Formula	Symmetry	Theory	Heat of formation [eV atom⁻¹]
BeZnGeTe4	I-4, no. 82	GGA-PBEsol	-0.19